{"formula": "CoPt", "sg": "P-3m1", "case": "+1% biaxial strain in the (0001) plane", "xc": "SevenNet-l3i5 (machine-learned potential)", "remark": "doubtful: it relaxed to a cell whose proportions differ from the given one's by over 8%", "strain energy [meV per atom]": 4.534, "avg. in-plane stress (+ = tension) [GPa]": 4.886}
{"formula": "FeMnS2", "sg": "P-4m2", "case": "-1.5% biaxial strain in the (001) plane, other dimensions held", "xc": "DFT (LDA)", "remark": "not the ground state; doubtful", "strain energy [meV per atom]": 3.616, "avg. in-plane stress (+ = tension) [GPa]": -2.881}
{"formula": "X2-O5SiY2", "case": "+0.5% biaxial strain in the (010) plane", "xc": "DFT-r2SCAN", "strain energy [meV per atom]": 0.411, "avg. in-plane stress (+ = tension) [GPa]": 1.291}
{"formula": "Ir2NiCuAl2", "sg": "P4mm", "case": "-1.2% uniaxial strain along [110]", "xc": "MACE-MPA-0 (machine-learned potential)", "strain energy [meV per atom]": 1.436, "longitudinal stress in uniaxial tension (+) or compression (−) [GPa]": -2.945}
{"formula": "CNb2Se2", "sg": "R-3m", "case": "-2% biaxial strain in the (0001) plane", "xc": "rev-vdW-DF2", "strain energy [meV per atom]": 12.70, "avg. in-plane stress (+ = tension) [GPa]": -5.928}
{"formula": "C2N2Te3", "sg": "Pnma", "case": "+1.2% biaxial strain in the (100) plane", "xc": "r²SCAN+D3(BJ)", "strain energy [meV per atom]": 0.486, "avg. in-plane stress (+ = tension) [GPa]": 0.256}
{"formula": "alpha-NiMoO4", "sg": "C2/m", "case": "+1.6% biaxial strain in the (001) plane", "xc": "MACE-MPA-0 (machine-learned potential)", "strain energy [meV per atom]": 3.156, "avg. in-plane stress (+ = tension) [GPa]": 2.394}
{"formula": "TlI-type SSn", "case": "+2% biaxial strain in the (001) plane", "xc": "PET-OMAD-S (machine-learned potential)", "strain energy [meV per atom]": 3.541, "avg. in-plane stress (+ = tension) [GPa]": 1.188}
{"formula": "CuFeGa2", "sg": "P4/mmm", "case": "-2.4% uniaxial strain along [001]", "xc": "SevenNet-0 (machine-learned potential)", "strain energy [meV per atom]": 0.983, "longitudinal stress in uniaxial tension (+) or compression (−) [GPa]": -0.969}
{"formula": "Au3Mg", "sg": "I4/mmm", "case": "-1% uniaxial strain along [001]", "xc": "EAM (force field)", "strain energy [meV per atom]": 0.222, "longitudinal stress in uniaxial tension (+) or compression (−) [GPa]": -0.389}
{"formula": "CGe", "sg": "P63/mmc", "case": "-2.4% uniaxial strain along [0001]", "xc": "GFN1-xTB (tight binding)", "remark": "doubtful: it relaxed to a cell whose proportions differ from the given one's by over 8%", "strain energy [meV per atom]": 0.387, "longitudinal stress in uniaxial tension (+) or compression (−) [GPa]": -0.282}
{"formula": "B19 TiPt", "sg": "Pmma", "case": "+3% uniaxial strain along [010]", "xc": "MEAM (force field)", "strain energy [meV per atom]": 5.122, "longitudinal stress in uniaxial tension (+) or compression (−) [GPa]": 3.168}